First-principles data

The reaction O-InMe2* + O3 → O-InMe(OOOMe)* (oxidant's insertion; following O-H* + InMe3 → O-InMe2* + CH4; the grafted In is bonded to one O and one OH of the surface) on α-cristobalite SiO2(101) with single silanols (one OH per surface Si) at 4.9 per nm² (A = 1.63 nm² per surface cell) was studied in r²SCAN+rVV10 (remark: the surface has already gained unpaired spins), where its ZPE(TS) − ZPE(adsorbed state) equals 0.00 eV and its change in zero-point energy on adsorption, before reaction equals -0.03 eV. Within r²SCAN+rVV10, the etch step (*Si)GeI3 + HF(g) → *SiH + GeI3F(g) (HF breaking the last Ge-Si back bond) on Si(111) with every top Si atom bearing a single H (surface area of 1.15 nm² per cell) is found to have a ΔE_ZPE for the barrier measured from the adsorbed state of -0.15 eV, a ΔZPE‡ (separated reactants → TS) of -0.11 eV, a ZPVE correction to the adsorption energy before reaction of 0.04 eV and a ZPE correction to the reaction energy (separated reactants → separated products) of 0.00 eV. The reaction H* + H* → H2(g) (recombinative desorption) at neighbouring atoms of two dimers in one row (Si-H and Si-H) on H-covered pseudomorphic Si0.5Ge0.5(001)-2×1 with the in-plane lattice of Si, film strain −2.0% (A = 2.36 nm² per surface cell) was studied in r²SCAN+rVV10 (remark: one random arrangement of the alloy), where its ZPE contribution to the activation energy equals -0.10 eV and its zero-point correction to ΔE_rxn, to the separated products equals -0.16 eV. The etch step (*N)SiF3 + H2(g) → *NH + SiHF3(g) (H2 breaking the last Si-N back bond; once the site has reacted with 2 HF; the site also has a dative bond) on β-phase Si3N4 (0001) surface functionalized with NH2 at 6.0 groups/nm² and NH at 6.0 groups/nm² (simulation cell of 1.50 nm²) was studied in r²SCAN+rVV10 (remark: the reference surface relaxed to a lower form), where its zero-point vibrational energy (ZPVE) correction to the barrier height from the adsorbed state equals 0.11 eV, its zero-point correction to the barrier measured from the separated reactants equals 0.15 eV, its change in zero-point energy upon adsorption, before reaction equals 0.04 eV and its ZPE correction to the reaction energy (separated reactants → separated products) equals 0.22 eV.